Calculated properties

HfF4(100) surface, reaction Hf* + 4 F* + 4 Si(CH3)3(OCH3)(g) → Hf vacancy + Hf(OCH3)4(g) + 4 SiF(CH3)3(g) at a top Hf atom (originally bonded to 6 F), 1.52 nm^2 surface supercell | RPBE//r²SCAN+rVV10 (remark: r2SCAN+rVV10 missed its lab check on which materials etch) | overall reaction energy per atom removed: 0.45 eV
Sc-doped polar orthorhombic Hf0.5Zr0.5O2 (Pca2₁) with Sc on 6.25% of cation sites and charge-compensating vacancies on 1.56% of O sites, zero stress, single Hf15Zr15Sc2O63 SQS cell, homogeneous polarization switching with polar and spacer layers interchanged | HSE06 on r²SCAN+rVV10 geometries (remark: another path to the same state is lower) | calculated E_gap (at the transition state): 5.3 eV
α-aluminium oxide (space group #167), C_{O} center, charge -1, spin 1/2, about C2 symmetry, nucleus: Al with 6 O at 1.86 to 1.96 Å, 4.67 Å from the atom with the most spin, mean of 2 alike | HSE06 hybrid DFT | e²qQ/h of ²⁷Al: 1.68 MHz | EFG asymmetry parameter η: 0.16 | N↑ − N↓ in the atom's Voronoi cell: 0.004 electrons | s contribution to the site's PAW-sphere spin magnetisation: 0.001 electrons | net p-electron spin within the atom's projector augmented-wave sphere: 0.002 electrons | d-projected spin magnetization within the atom's PAW sphere: 0.001 electrons
HfZrO4 (space group Pc), C on O's site next to a vacancy of O, an ordered alloy, in its lowest form at each charge | DD-r²SCAN (remark: its two charges lie on unlike sites or axes; not checked against measurements) | ε(0/2+) − E_v: 3.29 eV | pressure dependence of the (+2/0) level above E_V, d(E_T − E_V)/dP: 2 meV/GPa | pressure derivative of the (+2/0) level depth below the conduction-band minimum: 11 meV/GPa
reaction RuCp2* → Ru(cyclo[CCHCHCHCH])(Cp)* + H* on Ru(0001) precovered with 10.1 H per nm², cell cross-section 1.59 nm^2 | RPBE//rev-vdW-DF2 (remark: the search may have missed a lower arrangement of the layer) | transition-state energy relative to that on the clean surface, both referenced to the gas phase: 0.16 eV
bare AlN(11-20) surface, reaction Zn (adatom) + Al (top layer) → Zn (top layer) + Al (adatom) (an adatom's exchange into the top layer), periodic surface cell, 1.07 nm² | transition-state theory on rev-vdW-DF2//r²SCAN+rVV10 (remark: not checked against measurements) | log10 of the rate constant in s⁻¹ at 1100 °C: 2.8 | log10 of the rate constant in s⁻¹ at 1350 °C: 4.3 | log10 of the rate constant in s⁻¹ at 1600 °C: 5.5
amorphous indium gallium oxide with an atomic In:Ga ratio of 1:2, Ga atom (neighbours O at 1.87, 1.90, 1.91, 1.98 and 1.99 Å; nearest metal Ga at 3.05 Å), quenched structure 2, no defects | HSE06 ΔSCF on r²SCAN geometries (remark: not checked against measurements; a learned potential made the glass) | E_B(Ga 2p) − ⟨E_B(Ga 2p, defect-free film)⟩: 0.15 eV
one H2 molecule on free-standing monolayer 1H-MoS2 with two S vacancies, one in each face and as close as they can be, translocation transition state | r²SCAN+rVV10 (remark: the gas bonds to the opening on its way, and may stay there; the molecule splits and forms again on the way; the molecule can also react with the sheet) | distance d_CM along the surface normal from the sheet's mid-plane to the centre of mass: 2.05 Å | lateral center-of-mass offset from the defect center: 0.67 Å | acute angle between the molecule's axis and the sheet's normal: 58 degrees | QTAIM charge of the molecule: -0.05 e | minimum molecule–sheet distance d(H_mol–Mo_sheet): 2.14 Å | H-H bond length in the molecule: 0.782 Å